{"formula": "Bi2O2Te", "sg": "I4/mmm", "xc": "HSE", "calculated band gap [eV]": 0.32}
{"formula": "2H-tungsten ditelluride", "case": "two-dimensional crystal, number of layers: 2", "measured": "WTe2 (1T'): band gap = 0.06 eV (monolayer, film, epitaxial, approximate, spin-orbit gap, STS and ARPES)", "xc": "PBE0@PBE", "calculated band gap [eV]": 2.13}
{"formula": "BiInRb2Cl6", "sg": "R3", "xc": "SOGGA11-X", "calculated band gap [eV]": 4.54}
{"formula": "LiRhSe2", "sg": "P-3m1", "case": "(10-10) surface, 6.5 Å film", "xc": "PBEsol+DMFT", "calculated band gap [eV]": 0.38}
{"formula": "(100) Ga2CuLaMg surface", "sg": "I-4m2", "case": "6.4 Å thick film", "xc": "GGA-PBEsol", "calculated band gap [eV]": 0.00}
{"formula": "Pt2Au", "sg": "I4/mmm", "case": "(110) surface, 4.0 Å film", "xc": "GGA-PBEsol", "calculated band gap [eV]": 0.00}
{"formula": "(010) Pt2B surface", "sg": "Fddd", "case": "6.4 Å thick film", "xc": "HSE", "calculated band gap [eV]": 0.00}
{"formula": "PbAgSeF", "sg": "P4/nmm", "xc": "HSE", "calculated band gap [eV]": 1.95}